DFT results

compound	symmetry	case	functional	calculated band gap [eV]
alpha-NaAlO₂	-	-	r2SCAN	5.98
Ge4S2SeTe	Cm	at 2 GPa	B3LYP	0.85